First-principles data

## PbZn2CdSSe3 (space group Pmm2, orthorhombic)
r²SCAN results
electron effective mass m*: 0.52 m0

## PtS2Cl2 (space group C2/m, monoclinic)
TASK results
remark: doubtful
electron effective mass m*: 0.35 m0

## BaSeS (space group Cmcm, orthorhombic)
rVV10 results
electron effective mass m*: 0.92 m0

## Zr2FePtSb2 (space group I-42d, tetragonal)
r²SCAN results
remark: doubtful
electron effective mass m*: 1.95 m0

## 2H-WS2, sheet, 1L
r2SCAN+rVV10 results
electron effective mass m*: 0.30 m0

## Mg2NbN3 (space group C2/c)
HSE06 results
electron effective mass m*: 0.60 m0

## LiCdI3 (space group C2/m, monoclinic)
rev-vdW-DF2 results
electron effective mass m*: 0.33 m0

## IrIBr2 (space group C2, monoclinic)
HSE06 results
remark: doubtful
electron effective mass m*: 0.90 m0